LiHgBi (No. 216)
functional: r2SCAN+rVV10
states at Fermi level with spin-orbit coupling: 0.10 per eV per atom

Ba3Ru2Sn7 (No. 65)
functional: DFT-r2SCAN
states at Fermi level with spin-orbit coupling: 0.59 per eV per atom

Hf6IrN (No. 2)
functional: DFT-r2SCAN
states at Fermi level with spin-orbit coupling: 0.46 per eV per atom
cohesive energy with spin-orbit coupling: 6.66 eV/atom

Mn2Au3Al3 (No. 193)
functional: DFT-r2SCAN
states at Fermi level with spin-orbit coupling: 0.29 per eV per atom